Computed values

compound & space group & case & functional & remark & result \\
\hline
amorphous In-Ga-O with In:Ga = 2:1 & - & O atom (neighbours Ga at 1.93 Å (which has 4 O), In at 2.10 Å (6 O), In at 2.17 Å (6 O), In at 2.34 Å (7 O)), defect-free, melt-quenched sample 4, broadened by 1 eV, energy scale aligned to the experimental peak of ZnO & LAK with a full core hole on r²SCAN geometries & not checked against measurements; a learned potential made the glass & cross section at the 1st of 2 maxima in the O K-edge NEXAFS spectrum 1.23 Mb; O K-edge absorption cross section at the 2nd of 2 peaks 1.07 Mb \\
HCOO adsorbed on Ru(10-15) precovered with 1.2 dmbd per nm² & - & 1.69 nm² cell, dmbd: 2,3-dimethylbutadiene & optB88-vdW//rev-vdW-DF2 & the same calculation in rev-vdW-DF2 missed its lab check on clean surfaces; the clean surface's cell may differ in width & change in adsorption energy relative to the clean surface (positive = weaker binding) -0.05 eV \\
monoclinic Al$_7$BN$_8$ & Cm & Be$_\text{Al}$, at the 4b lattice site of an ordered alloy, with 4 nitrogen neighbours averaging 1.90 Å from the site, atoms exchanged with the pure elemental phases & rev-vdW-DF2 with HSE06 band edges & not checked against measurements & E$_{form}$ (E$_F$ at midgap) 1.39 eV; stable charge state q at midgap E$_F$ -1 e \\
amorphous In-Ga-O with In:Ga = 1:5 & - & O atom (bonded to 1 In and 2 Ga; 1.62 Å from the defect) at an O vacancy holding two H (charge +2; as one H on metal and a hydroxyl; the missing O was bonded to 3 Ga; nearest metals Ga at 1.8 Å, Ga at 2.1 Å, Ga at 2.1 Å, Ga at 3.1 Å and Ga at 3.6 Å) & LAK on r²SCAN geometries & such values missed their lab check; a learned potential made the glass & ¹⁷O quadrupolar coupling constant C_Q 3.78 MHz \\
reaction of Mo(OH)$_2$F$_4$ with H$_2$O to form Mo(OH)$_3$F$_3$ and HF in the gas phase & - & - & transition-state theory with Eckart tunneling on PBE0-D3(BJ)//ωB97X-D3(BJ) & the same calculation in ωB97M-V missed its lab check on rates & log₁₀ of the second-order rate constant (cm³ molecule⁻¹ s⁻¹) in the infinite-pressure limit at 100 °C -21.2; log₁₀ of the second-order rate constant (cm³ molecule⁻¹ s⁻¹) in the infinite-pressure limit at 200 °C -19.8; log₁₀ of the second-order rate constant (cm³ molecule⁻¹ s⁻¹) in the infinite-pressure limit at 300 °C -18.8; log₁₀ of the second-order rate constant (cm³ molecule⁻¹ s⁻¹) in the infinite-pressure limit at 400 °C -18.1 \\
one C atom on free-standing graphene with a divacancy rebuilt as three pentagons and three heptagons & - & where it lands & r²SCAN+rVV10 & - & highest harmonic normal-mode frequency of the guest with all host atoms fixed 1321 cm⁻¹; wavenumber of the guest's 2nd highest vibration in the harmonic approximation (sheet immobilised) 813 cm⁻¹; 3rd highest harmonic vibrational frequency of the guest (sheet fixed) 437 cm⁻¹ \\
HfZrO$_4$ & Pc & Ga$_\text{Hf}$–Ta$_\text{Hf}$, polar orthorhombic phase, Hf and Zr in alternate (001) planes, charge +1, spin 1/2, about C1 symmetry, nucleus: O with 1 Ga at 2.02 Å, 1 Zr at 2.35 Å and 1 Hf at 2.37 Å, with the most spin & DFT-HSE06 & a lower, rearranged state exists & p-orbital spin population in the atom's PAW sphere 0.661 electrons \\
bare RuAl(110) & - & ordered monolayer of the amine C6H7N (R-NH2 → RNH2*, R = phenyl), 3.19 molecules per nm², 2 per cell & rev-vdW-DF2 & r2SCAN+rVV10's magnetism here may be an artefact; a ring has leant over, and binds through its carbons & average number of molecule–surface bonds 4 per molecule; mean bond length between adsorbate C and surface Ru 2.31 angstrom; mean bond length between adsorbate N and surface Ru 2.27 angstrom; C_ads–Al_surf bond distance 2.29 angstrom \\